DFT results

Crystal  Symmetry  System  Theory  Result
HfZr2S3Te3  Cm  -  HSE06+D3(BJ)  volume 25.0 Å³ per atom
AlIn3P2AsSb  No. 1  -1% [010] uniaxial strain  MACE-MPA-0+D3(BJ) (machine-learned potential)  energy relative to the unstrained cell 0.360 meV/atom; uniaxial stress, positive in tension -0.427 GPa